{"compound": "GaNPSb", "space_group": "P3m1", "method": "r²SCAN-L", "formation enthalpy [eV atom⁻¹]": 0.09}
{"compound": "W2RuNi intermetallic", "space_group": "P4/mmm", "method": "revTPSS", "formation enthalpy [eV atom⁻¹]": 0.00}